{"compound": "gaseous SbO(OH)2⁺", "system": "singlet, rearranged, cation of: dihydroxooxoantimony", "method": "ωB97X-D3(BJ)", "shortest Sb-O distance [Å]": 1.871}